rev-vdW-DF2 run on HfO₂(1̄11) (monoclinic, hydroxylated, terminal OH 2.3/nm², bridging OH 2.3/nm²), band of the Hf-Cl stretch of Cl bonded to Hf (mixed with the skeletal bend at Hf bonded to three Cl and three O; skeletal bend at Hf bonded to Cl and six O; one mode per cell) at the reacting site before the step O-H* + O-HfCl3* → (O)2HfCl2* + HCl (earlier: HfCl4 binds at O-H and loses Cl as HCl), cell area 1.3 nm² (remark: such values missed their lab check in r2SCAN+rVV10; less sure, as it couples to atoms that were held) finished: harmonic frequency = 349 1/cm